{"formula": "ordered Zn₀.₂₅Cd₀.₇₅S₀.₇₅Se₀.₂₅", "sg": "Cm, no. 8", "xc": "optB88-vdW", "reciprocal of the direction-averaged inverse hole effective mass [m₀]": 0.281, "mixing enthalpy with respect to Cm Zn₄S₃Se and Cm Cd₄S₃Se [meV/atom]": 14.29}